Computed values

BeZnO2 (102) surface in No. 122 by r2SCAN meta-GGA -> surface energy 1.31 J/m²
TiAg3Te4 in No. 215 by r2SCAN+rVV10 -> volume 32.0 Å³ per atom